Ir in Fm-3m, Y on Ir's site at the 1/2⟨110⟩ edge dislocation, Burgers vector 1/2⟨110⟩, line along ⟨112⟩, glide plane (111), one defect per 9.4 Å of line; r²SCAN on PBEsol geometries (remark: this method missed its lab check in other metals); binding energy to the dislocation (positive if they attract) 4.07 eV